{"compound": "HfOsAs (hafnium osmium arsenide)", "space_group": "P-62m, No. 189", "method": "r²SCAN", "average Bader volume of Hf [Å³]": 13.1, "average Bader volume of Os [Å³]": 18.9, "average Bader volume of As [Å³]": 16.7}
{"compound": "VFeRuGe (vanadium iron ruthenium germanide)", "space_group": "F-43m, No. 216", "method": "r²SCAN", "CIELAB lightness L*": 79, "color coordinate a*": 2, "CIELAB b*": -1, "C*_ab": 2}
{"compound": "Ba3GdInS6 (barium gadolinium indium sulfide)", "space_group": "R-3c, No. 167", "method": "r2SCAN+rVV10", "m_h* (ab plane) [m_e]": 1.9, "effective hole mass along the crystallographic c axis [m_e]": 2.1}
{"compound": "RbTlFeCl4 (rubidium thallium iron chloride)", "space_group": "P-1, No. 2", "method": "r2SCAN+U+rVV10", "hole mass 21° off [111] [m_e]": 44}
{"compound": "Ca2MnRhO6 (calcium manganese rhodium oxide)", "space_group": "P21/m, No. 11", "method": "r2SCAN+U", "n(Mn 3d) per atom summed over filled states": 4.8, "barycentre of the filled part of the Mn 3d band referenced to the Fermi energy [eV]": -4.53, "n(Rh 4d) per atom summed over filled states": 6.9, "barycentre of the filled part of the Rh 4d band referenced to the Fermi energy [eV]": -3.60, "n(O 2p) per atom summed over filled states": 5.1, "barycentre of the filled part of the O 2p band referenced to the Fermi energy [eV]": -3.26}
{"compound": "KBi(SO4)Cl2", "space_group": "P212121, No. 19", "method": "r²SCAN", "effective hole mass along the crystallographic c axis [m_e]": 2.7, "effective mass of holes in the b direction [m_e]": 4.1, "a-axis hole effective mass [m_e]": 7.5}
{"compound": "SmO(OH)", "space_group": "P21/m, No. 11", "method": "r²SCAN", "shortest O–H bond length [Å]": 0.96, "shortest Sm–O bond length [Å]": 2.33}
{"compound": "C18H22CuN4O8", "space_group": "P-1, No. 2", "method": "r2SCAN+rVV10 shifted to the HSE06 gap", "refractive index n (λ → ∞)": 1.73, "ε_inf": 2.99, "real part of the complex refractive index at 589 nm": 1.76, "long-wavelength refractive-index anisotropy": 0.344, "optical birefringence at 589 nm": 0.378, "constringence": 28}
{"compound": "La3Fe3Ga", "space_group": "Cmcm", "method": "r²SCAN", "DOS(E_F) [per eV per atom]": 0.68}
{"compound": "Ca2LaTaO6 (calcium lanthanum tantalum oxide)", "space_group": "Pc, No. 7", "method": "r²SCAN", "conduction-band effective mass [m_e]": 1.80}
{"compound": "La2PtTe (lanthanum platinum telluride)", "space_group": "P63/mmc, No. 194", "method": "r2SCAN+rVV10", "computed energy gap including spin-orbit interaction [eV]": 0.00}
{"compound": "Ta-Nb-Pt compound Ta4Nb4Pt", "space_group": "I4/mmm, No. 139", "method": "r²SCAN", "spectral width of the hyperbolic regime [eV]": 0.00, "average interband ε₂ between 800 and 2500 nm": 56}
{"compound": "LaIrAl4Si2 (lanthanum iridium aluminum silicide)", "space_group": "P4/mmm, No. 123", "method": "r²SCAN", "dip position in the reflection spectrum [nm]": 420, "dip reflectance [%]": 48}
{"compound": "Lu(SH)S", "space_group": "Cmc21, No. 36", "method": "r2SCAN+rVV10", "conduction-band effective mass [m_e]": 0.75}
{"compound": "NbW3Te6Se2", "space_group": "Pmm2", "method": "r2SCAN+rVV10", "mean net atomic charge of Nb from Bader analysis [e]": 1.30, "mean net atomic charge of W from Bader analysis [e]": 0.82, "mean net atomic charge of Te from Bader analysis [e]": -0.39, "mean net atomic charge of Se from Bader analysis [e]": -0.71}
{"compound": "Zr-Cu-Sn compound ZrCuSn2", "space_group": "P4/nmm, No. 129", "method": "r²SCAN", "Zr 4d partial density of states at the Fermi level per eV per Zr atom": 1.07, "Cu 3d partial density of states at the Fermi level per eV per Cu atom": 0.12, "Sn 5s partial density of states at the Fermi level per eV per Sn atom": 0.033, "Sn 5p partial density of states at the Fermi level per eV per Sn atom": 0.27}
{"compound": "BiAlS3 (bismuth aluminum sulfide)", "space_group": "Ama2, No. 40", "method": "HSE06", "computed band gap [eV]": 2.66}
{"compound": "hcp In", "method": "r²SCAN", "average Bader volume of In [Å³]": 26.4}
{"compound": "RbCu3O2 (rubidium copper oxide)", "space_group": "P-3m1, No. 164", "method": "r²SCAN", "electron effective mass in the ab plane [m_e]": 1.0, "c-axis electron effective mass [m_e]": 3.5}
{"compound": "Ag7S2BrCl2", "space_group": "Imm2, No. 44", "method": "r2SCAN with spin–orbit coupling", "magnitude of the valence-band spin splitting [meV]": 4, "spin splitting Δ_CB [meV]": 0.00}
{"compound": "A15 V3As", "space_group": "Pm-3n, No. 223", "method": "r²SCAN", "dip position in the reflection spectrum [nm]": 740, "dip reflectance [%]": 60}
{"compound": "La4Rh8P9", "space_group": "Cmcm", "method": "r²SCAN", "n(La 5d) per atom summed over filled states": 2.2, "barycentre of the filled part of the La 5d band referenced to the Fermi energy [eV]": -3.32, "n(La 4f) per atom summed over filled states": 0.2, "barycentre of the filled part of the La 4f band referenced to the Fermi energy [eV]": -2.14, "n(Rh 4d) per atom summed over filled states": 8.3, "barycentre of the filled part of the Rh 4d band referenced to the Fermi energy [eV]": -3.32}
{"compound": "Ca-Pt-Sn compound CaPtSn", "space_group": "Pnma, No. 62", "method": "r²SCAN", "bulk modulus B_0 [GPa]": 89}
{"compound": "CuCrTiSe4 (copper chromium titanium selenide)", "space_group": "Imma, No. 74", "method": "r²SCAN", "shear modulus μ [GPa]": 32.3, "E [GPa]": 85.3, "Poisson's ratio": 0.32, "crystal density [g/cc]": 5.55, "bulk modulus [GPa]": 79.9, "Ranganathan–Ostoja-Starzewski anisotropy index": 0.12, "measured": "CuCrTiSe4 (spinel, Fd-3m): density 5.575 g/cm³ (X-ray density)"}